When TlLuSe2 in R-3m is calculated with SCAN, the calculated energy gap is 1.2 eV.
We ran DD-RSH-CAM on Sb2S2Te in R-3m and found that its calculated energy gap is 1.0 eV.
We ran PBEsol+DMFT on Nb3Se2 in I4/mmm and found that its calculated energy gap is 0.0 eV.
When Al2GaAs2Sb in I-4m2 (under 6 GPa pressure) is calculated with RS-DDH, the calculated energy gap is 1.5 eV.
We ran MS0 on AgLaOS in Cmme and found that its calculated energy gap is 2.0 eV.
When V2CuO6 in P-1 (uniaxial [001] strain of +1%) is calculated with HSE, the calculated energy gap is 3.5 eV.
When Zr3TiSi4 in Cm is calculated with r²SCAN, the calculated energy gap is 0.0 eV.
We ran PBEsol+D3(BJ) on ordered Ga0.2Al0.8As in I-4m2 and found that its calculated energy gap is 1.4 eV.
When PbTe in P63/mmc (+0.8% uniaxial strain along [11-20]) is calculated with MS2, the calculated energy gap is 0.0 eV. Experimentally, unstrained PbTe (cubic, Fm-3m) has a band gap of 0.31 eV (298 K).
When Hf2CCd in R3m (fixed Hf2CSn cell) is calculated with vdW-DF3-opt1, the calculated energy gap is 0.0 eV.
When Hg2CdSe2Te in Cmc2_1 is calculated with SOGGA11-X, the calculated energy gap is 2.1 eV.
We ran DSH on In6CdSr3O12Te in R3m and found that its calculated energy gap is 3.2 eV.